RPBE//rev-vdW-DF2 gives the reaction AlCl2* → AlCl* + Cl* on Al/Ru-terminated RuAl(110) a barrier height from the adsorbed reactant to the transition state of 0.17 eV.
r²SCAN-D4//ωB97X-D3(BJ) predicts that Rh(NH2)F5 + NH3 → Rh(NH2)2F4 + HF (gas-phase protonolysis) (remark: the same calculation in ωB97M-V missed its lab check on activation energies; spin-contaminated) has an enthalpy of activation at 298 K relative to the separated reactants on the quartet path of 19.0 kJ mol⁻¹.